Formula, Case, Method, Remark, Relative energy with respect to the monoclinic phase [meV per formula unit]
tetragonal (P42/nmc) ZrO2 with Si on 6.25% of the cation sites and Ti on 6.25% of the cation sites, "stress-free, one quasi-random Zr28Si2Ti2O64 cell", r2SCAN+rVV10, this method missed its lab check; the monoclinic phase is strongly distorted, -14.5